DFT results

Within harmonic transition-state theory on rev-vdW-DF2, decomposition of adsorbed SiHCH₃ to adsorbed CH₃ and adsorbed SiH on Co/Si-terminated CoSi₂(110) (remark: this method missed its lab check on barriers) is found to have a log10 k_fwd (s⁻¹) at 200 °C of 2.8, a log10 k_fwd (s⁻¹) at 300 °C of 4.5, a log10 k_fwd (s⁻¹) at 400 °C of 5.7 and a log₁₀(k_−1/s⁻¹), reverse step, per site with θ = 1 for each reacting adsorbate, T = 300 °C of 4.3.

the reaction Al(N(CH3)2)* → Al* + N(CH3)2* on Al/Rh-terminated RhAl(110) precovered with 15.8 Al per nm² (supercell area of 1.01 nm²) was studied in harmonic transition-state theory on r2SCAN+rVV10//rev-vdW-DF2 (remark: the same calculation in rev-vdW-DF2 missed its lab check on clean surfaces' barriers; the surface itself rearranges), where its log10 k_fwd (s⁻¹) at 200 °C equals 6.8, its log10 k_fwd (s⁻¹) at 300 °C equals 8.0, its log10 k_fwd (s⁻¹) at 400 °C equals 8.8 and its log₁₀(k_−1/s⁻¹), reverse step, per site with θ = 1 for each reacting adsorbate, T = 300 °C equals 12.5.

Within harmonic transition-state theory on r2SCAN+rVV10//rev-vdW-DF2, the reaction Rh(acac)(cod)* → Rh(cyclo[CH2CH2CHCHCH2CHCHCH])(acac)* + H* on Rh(211) precovered with 11.2 H per nm² (1.78 nm² cell, acac: acetylacetonate, cod: 1,5-cyclooctadiene) (remark: the same calculation in rev-vdW-DF2 missed its lab check on clean surfaces' barriers; the slab's lower magnetic state isn't used; may be too fast, as any rise to the separated fragments isn't counted) is found to have a log10 k_fwd (s⁻¹) at 200 °C of 3.2, a log10 k_fwd (s⁻¹) at 300 °C of 4.9 and a log10 k_fwd (s⁻¹) at 400 °C of 6.2.

Within harmonic transition-state theory on optB88-vdW//rev-vdW-DF2, CCHCHCHCO* → CCHCHCHC* + O* on Ir(100) (remark: the same calculation in rev-vdW-DF2 missed its lab check on barriers) is found to have a log10 k_fwd (s⁻¹) at 200 °C of 6.5, a log10 k_fwd (s⁻¹) at 300 °C of 7.6, a log10 k_fwd (s⁻¹) at 400 °C of 8.4 and a log₁₀(k_−1/s⁻¹), reverse step, per site with θ = 1 for each reacting adsorbate, T = 300 °C of 7.3.